Simulation summary

Compound	Space group	Method	Electron-phonon resistivity at 300 K [μΩ cm]
Ti2TaRu	Fm-3m	PBEsol	22.3
WAl5	P6_322	r2SCAN	10.8
PbTaSe2	P-6m2	PBEsol	40.6
In3Se4	R-3m	PBEsol	54.5